UPd2Al3 [P6/mmm] by r2SCAN meta-GGA (remark: not the ground state) -> polycrystalline shear wave velocity 3.010 km/s, Θ_D (elastic) 382.0 K
InS [P6₃/mmc], at 2 GPa by TASK -> theoretical VBM–CBM gap 2.04 eV; vs experiment: InS (orthorhombic, Pnnm) at ambient pressure: band gap 2.07 eV (4.2 K)
Ni9PdSn2 [P4/mmm] by r2SCAN meta-GGA -> magnetic moment 0.27 μB/atom
BaSr2CaSb2O [I4mm] by MACE-MPA-0 (machine-learned potential) -> VRH shear modulus G 21.92 GPa, Young's modulus (Voigt–Reuss–Hill average) 54.39 GPa, second-order elastic constant C11 72.31 GPa, second-order elastic constant C12 21.83 GPa, second-order elastic constant C13 20.22 GPa, second-order elastic constant C33 50.17 GPa
ordered Sn₀.₅Si₆.₅Pb [P4̄2m], +2.4% biaxial strain in the (001) plane, other dimensions held by vdW-DF-cx -> theoretical VBM–CBM gap 0.00 eV
MgTiAg₄ [Cmmm], -1.5% uniaxial strain along [100] by r2SCAN meta-GGA -> atomic volume 17.0 Å3/atom
In₃AlN₃Sb [P3m1] by SCAN+rVV10 -> density of electronic states g(E) within roughly 0.2 eV on either side of the Fermi level 0.195 states/eV per atom
ZnSe [P6₃mc], on the lattice of ZnS by LC-ωPBE -> theoretical smallest direct gap 7.688 eV; vs experiment: unstrained ZnSe (F-43m): band gap 2.58 eV (298 K)